Computed values

## B19 MoRh
r2SCAN results
remark: not checked against measurements; the lattice has imaginary phonons at 295 K in one or more functionals
PDOS_Mo-s(EF)/ΣPDOS(EF): 4 %
Mo p contribution to the projected density of states at the Fermi level: 2 %
percentage Mo d character of the projected density of states at the Fermi level: 56 %
PDOS_Rh-s(EF)/ΣPDOS(EF): 3 %
Rh p contribution to the projected density of states at the Fermi level: 3 %
percentage Rh d character of the projected density of states at the Fermi level: 31 %

## the aqueous cleavage of the Si-O bond of Si(OSiH3)2(NH2)-OSiH3 (a cluster model of silicon oxynitride) by HF with H3O⁺, 3 further explicit waters, etchant at 1 mol/L, its parts already together, associative path
LC-ωPBE-D3(BJ)/SMD//B3LYP-D4 results
remark: this method missed its lab check; probably overstates the barrier, as another protonated group would leave first
ΔG‡ at 25 °C (maximum rise in G from the reactants or any prior minimum): 40.6 kJ mol⁻¹
lg(k/s⁻¹) per bond from Eyring theory at 25 °C and c(preassociated etchant) = 1 mol/L: 5.7